First-principles data

Calculations on Hf₀.₉₂Nb₀.₀₈O₂.₀₄ glass with r²SCAN (remark: a learned potential made the glass) yield an ε(0) of 18.9.

Calculations on Si–N–H glass (75 at.% Si, 5 at.% N and 20 at.% H, 2.348 g/cc) with r²SCAN (remark: a learned potential made the glass) yield an ε(0) of 14.6.

With r²SCAN, we obtain for Hf₀.₅₄Zr₀.₂₇Y₀.₁Si₀.₀₉O₁.₉₅ glass (remark: a learned potential made the glass) an ε(0) of 18.6.

With r²SCAN, we obtain for Zn₀.₆₆Sn₀.₃₄O₁.₃₄ glass (remark: a learned potential made the glass) an ε(0) of 14.2.

With r²SCAN, we obtain for amorphous Ta55Mg45 oxide (remark: a learned potential made the glass) an ε(0) of 16.5.

Calculations on Ta₀.₇₇Y₀.₂₃O₂.₂₇ glass with r²SCAN (remark: a learned potential made the glass) yield an ε(0) of 18.9.

With r²SCAN, we obtain for Zr₀.₃₁Ti₀.₂₈Al₀.₂₆Hf₀.₁₅O₁.₈₇ glass (remark: a learned potential made the glass) an ε(0) of 20.3.

With r²SCAN, we obtain for Ta₀.₇₁Al₀.₂₉O₂.₂₁ glass (remark: a learned potential made the glass) an ε(0) of 14.2.

With r²SCAN, we obtain for amorphous Sb23Ge16Se61 (remark: a learned potential made the glass) an ε(0) of 15.5.

Calculations on Zr₀.₉₁Hf₀.₀₉OxNy glass (N/(N+O) = 0.29) with r²SCAN (remark: a learned potential made the glass) yield an ε(0) of 26.2.

Calculations on As₄₁S₁₃Se₂₀Te₂₆ glass with r²SCAN (remark: a learned potential made the glass) yield an ε(0) of 15.6.

Calculations on Sn₀.₇₃Ga₀.₂₁Zr₀.₀₆O₁.₈₉₅ glass with r²SCAN (remark: a learned potential made the glass) yield an ε(0) of 15.7.

With r²SCAN, we obtain for amorphous Hf60Zr28Al12 oxide (remark: a learned potential made the glass) an ε(0) of 20.9.

Calculations on amorphous Si78La22 oxynitride with 47% N with r²SCAN (remark: a learned potential made the glass) yield an ε(0) of 11.0.

With r²SCAN, we obtain for Ge₅Se₇₅Te₂₀ glass (remark: a learned potential made the glass) an ε(0) of 13.9.

Calculations on In₀.₄₇Sn₀.₃Ga₀.₁₅Al₀.₀₈O₁.₆₅ glass with r²SCAN (remark: a learned potential made the glass) yield an ε(0) of 14.4.